First-principles data

Calculations on spinel zinc rhodium oxide with r2SCAN+rVV10 yield a calculated band gap of 1.38 eV. As measured, it has a band gap of 2.1 eV (normal spinel, approximate value, ligand-field gap). Calculations on lead uranate [#57] with HSE yield a calculated band gap of 3.28 eV. With G0W0 with spin-orbit coupling, we obtain for Ba2AuBi [Fm-3m] a calculated band gap of 0.77 eV. Calculations on AgAuTeSe3 [#11] with HSE yield a calculated band gap of 0.23 eV.